Computed values

Ba2AcNbO6 (space group R-3) was studied in DFT (r2SCAN), where its heat of formation equals -3.3 eV atom⁻¹.

Within DFT (r2SCAN), BaLa2Cu6 (space group P6/mmm) is found to have a heat of formation of -0.1 eV atom⁻¹.